{"formula": "CoNi2PdN", "sg": "P4/mmm", "xc": "DFT-HSE06", "computed band gap Eg [eV]": 0.0}
{"formula": "Mg2Mn3ScS8", "sg": "C2/m", "xc": "DFT-HSE06", "computed band gap Eg [eV]": 0.1}
{"formula": "Sr2BiInO6", "sg": "P2_1/c", "xc": "DFT-r2SCAN", "computed band gap Eg [eV]": 1.5}
{"formula": "C5H6N4O3", "sg": "P2_1/c", "xc": "DFT-HSE06", "computed band gap Eg [eV]": 3.0}
{"formula": "Ca3Ce2TiAs6", "sg": "C2/m", "xc": "DFT-HSE06", "computed band gap Eg [eV]": 0.5}
{"formula": "tetragonal CsAgCl2", "xc": "DFT-HSE06", "computed band gap Eg [eV]": 3.8, "expt.": "CsAgCl2 (Cmcm): optical gap 4.38 eV (powder, indirect, microcrystals grown with NaCl additive (Na/Ag = 0.5), Tauc plot)"}
{"formula": "CsK2AlO3", "sg": "C2/m", "xc": "DFT-HSE06", "computed band gap Eg [eV]": 4.5}
{"formula": "LiLaEuSe3", "sg": "C2/m", "xc": "DFT-HSE06", "computed band gap Eg [eV]": 1.0}
{"formula": "PtAuBi2", "sg": "P-3m1", "xc": "r2SCAN+rVV10", "computed band gap Eg [eV]": 0.0}
{"formula": "ReTe2", "sg": "P-1", "xc": "GW (G0W0@r2SCAN)", "computed band gap Eg [eV]": 1.0}
{"formula": "Pr2SnS5", "sg": "Pbam", "xc": "DFT-HSE06", "remark": "4f levels left out", "computed band gap Eg [eV]": 0.6}
{"formula": "Cu2(OH)3Cl", "sg": "C2/m", "xc": "DFT-HSE06", "computed band gap Eg [eV]": 3.2}
{"formula": "K3CeNp2S6", "sg": "C2/m", "xc": "DFT-HSE06", "computed band gap Eg [eV]": 1.6}
{"formula": "Ag8BSe6", "sg": "Pmn21", "xc": "DFT-HSE06", "computed band gap Eg [eV]": 0.0}
{"formula": "La2YScSe6", "sg": "P21/c", "xc": "DFT-HSE06", "computed band gap Eg [eV]": 2.5}
{"formula": "ZnVO(SeO3)2", "sg": "P2_1/c", "xc": "DFT-HSE06", "computed band gap Eg [eV]": 3.5}